Calculated properties

r2SCAN+rVV10 predicts that monoclinic BaNaSbSe₃ (P2₁/c) has a distance to the next valence band of 0.00 eV.